{"compound": "alpha-quartz silica", "space_group": "P3221", "system": "Ge atom occupying a Si lattice site (GeSi), charge -1, spin 1/2, about C1 symmetry, nucleus: O with 1 Si at 1.59 Å and 1 Ge at 1.88 Å, 1.88 Å from the atom with the most spin, mean of 2 alike", "method": "hybrid DFT (HSE06)", "remark": "a lower, rearranged state exists", "smallest-magnitude principal value of the ¹⁷O hyperfine tensor [MHz]": -104, "¹⁷O HFC principal value Aii (second largest in magnitude) [MHz]": -105, "¹⁷O HFC principal value Aii (greatest in magnitude) [MHz]": -199, "core contribution to the ¹⁷O Fermi contact term [MHz]": 24.6}
{"compound": "monoclinic hafnium oxide", "system": "C at an interstitial site (C_i), charge +3, spin 1/2, about C1 symmetry, nucleus: O with 4 Hf at 2.10 to 2.29 Å, 2.44 Å from the atom with the most spin", "method": "hybrid DFT (HSE06)", "remark": "this charge is never the stable one", "smallest-magnitude principal value of the ¹⁷O hyperfine tensor [MHz]": -15.8, "¹⁷O HFC principal value Aii (second largest in magnitude) [MHz]": -15.8, "¹⁷O HFC principal value Aii (greatest in magnitude) [MHz]": -35.9, "core contribution to the ¹⁷O Fermi contact term [MHz]": 4.95}